hexagonal Sb2Te (P-3m1), gap: HSE06; Meep, on r2SCAN+D4; mask's difference in best focus between two pitches: 13.1 nm; contrast of the mask's dense lines: 94.9 %
PdAg₅ (Cmmm), gap: HSE06; an index that was given by hand (remark: with an index that was given by hand); mask's difference in best focus between two pitches: 16.7 nm; thickness for an optical density of 3 at 193 nm: 95 nm; contrast of the mask's dense lines: 95.5 %; film's refractive index n at 193 nm: 0.84; film's extinction coefficient k at 193 nm: 1.20
Ba₅Cd₂Sb₄O₂ (C2/m), gap: HSE06; Meep, on r2SCAN+rVV10 with the gap of HSE06; mask's difference in best focus between two pitches: 10.3 nm; contrast of the mask's dense lines: 94.6 %
CoIn (P6/mmm), gap: HSE06; Meep, on PBEsol; mask's difference in best focus between two pitches: 11.6 nm; contrast of the mask's dense lines: 92.8 %
YScS2 (R-3m), gap: HSE06; an index that was given by hand (remark: with an index that was given by hand); mask's difference in best focus between two pitches: 6.2 nm; thickness for an optical density of 3 at 193 nm: 73 nm; contrast of the mask's dense lines: 98.8 %; film's refractive index n at 193 nm: 1.90; film's extinction coefficient k at 193 nm: 1.45
Ti₅Ga₃O (P6₃/mcm), gap: HSE06; Meep, on PBEsol; mask's difference in best focus between two pitches: 7.0 nm; contrast of the mask's dense lines: 93.3 %
tetragonal spinel CuCr₂O₄, gap: HSE06; Meep, on r2SCAN+U with the gap of HSE06; mask's difference in best focus between two pitches: 15.7 nm; contrast of the mask's dense lines: 99.5 %
LaAgIn₅ (P4/mmm), gap: HSE06; Meep, on PBEsol; mask's difference in best focus between two pitches: 18.5 nm; contrast of the mask's dense lines: 93.9 %
LaRhBi₂ (P4/nmm), gap: HSE06; Meep, on r2SCAN+rVV10; mask's difference in best focus between two pitches: 7.2 nm; contrast of the mask's dense lines: 95.6 %
Ta₂Os₅SiB₂ (P4/mbm), gap: HSE06; Meep, on r2SCAN; mask's difference in best focus between two pitches: 5.8 nm; contrast of the mask's dense lines: 95.0 %
ThRhCd₂ (Cmcm), gap: HSE06; Meep, on r2SCAN; mask's difference in best focus between two pitches: 12.8 nm; contrast of the mask's dense lines: 93.4 %
YCuIn₂ (I4/mmm), gap: HSE06; Meep, on PBEsol; mask's difference in best focus between two pitches: 14.9 nm; contrast of the mask's dense lines: 92.8 %
Ta₃Te₂ (I4/mmm), gap: HSE06; Meep, on r2SCAN+rVV10; mask's difference in best focus between two pitches: 8.9 nm; contrast of the mask's dense lines: 92.2 %
chalcopyrite ZnSnAs₂ (I4̄2d), gap: own; Meep, on r2SCAN+rVV10; mask's difference in best focus between two pitches: 10.9 nm; contrast of the mask's dense lines: 92.0 %
HfTi₂N₄ (Cmcm), gap: HSE06; Meep, on r2SCAN; mask's difference in best focus between two pitches: 6.5 nm; contrast of the mask's dense lines: 98.7 %
TiNb₂C₃ (C2/m), gap: HSE06; Meep, on r2SCAN+rVV10; mask's difference in best focus between two pitches: 5.9 nm; contrast of the mask's dense lines: 94.4 %
MgZr₈ (I4/mmm), gap: HSE06; Meep, on PBEsol; mask's difference in best focus between two pitches: 16.0 nm; contrast of the mask's dense lines: 93.1 %
CuV2O6 (P-1), gap: HSE06; Meep, on r2SCAN+U with the gap of HSE06; mask's difference in best focus between two pitches: 11.8 nm; contrast of the mask's dense lines: 99.9 %
Zr3Co4Ge2Si2 (Immm), gap: HSE06; an index that was given by hand (remark: with an index that was given by hand); mask's difference in best focus between two pitches: 11.6 nm; thickness for an optical density of 3 at 193 nm: 49 nm; contrast of the mask's dense lines: 92.1 %; film's refractive index n at 193 nm: 1.20; film's extinction coefficient k at 193 nm: 2.28
MgZrBi (P4/nmm), gap: HSE06; an index that was given by hand (remark: with an index that was given by hand); mask's difference in best focus between two pitches: 13.0 nm; thickness for an optical density of 3 at 193 nm: 60 nm; contrast of the mask's dense lines: 93.4 %; film's refractive index n at 193 nm: 1.05; film's extinction coefficient k at 193 nm: 1.89
MnCo₃Si₄ (R3), gap: HSE06; Meep, on r2SCAN; mask's difference in best focus between two pitches: 5.5 nm; contrast of the mask's dense lines: 97.3 %
Hf₃ZrO (P1̄), gap: HSE06; Meep, on r2SCAN; mask's difference in best focus between two pitches: 7.9 nm; contrast of the mask's dense lines: 94.8 %
CaNb6Sn6 (P6/mmm), gap: HSE06; Meep, on r2SCAN+rVV10; mask's difference in best focus between two pitches: 10.2 nm; contrast of the mask's dense lines: 91.9 %
Sr2CuCoN2 (Pmmm), gap: HSE06; an index that was given by hand (remark: with an index that was given by hand); mask's difference in best focus between two pitches: 13.8 nm; thickness for an optical density of 3 at 193 nm: 113 nm; contrast of the mask's dense lines: 96.7 %; film's refractive index n at 193 nm: 1.00; film's extinction coefficient k at 193 nm: 0.98